HSE06 on r²SCAN geometries gives an O vacancy holding one H (charge 0; as H on metal; the missing O was bonded to 1 In, 1 Ga and 2 Zn; nearest metals Zn at 1.7 Å, In at 2.1 Å, Ga at 2.3 Å, Zn at 2.4 Å and In at 3.4 Å) in non-crystalline InGaZnO₄ formed by cooling at 270 kelvin per picosecond (remark: not checked against measurements; a learned potential made the glass; it may ionize in a larger cell; this form is never the stable one in HSE06) an RMS field spread σB of the whole In, Ga and H EPR hyperfine pattern about its center of gravity of 215.5 mT, a second-moment width √M2 of the full In, Ga and H ESR hyperfine envelope omitting the nucleus with the largest share of M2 of 59.3 mT and a spin participation ratio (as a fraction of a cell of about 170 atoms) of 0.049.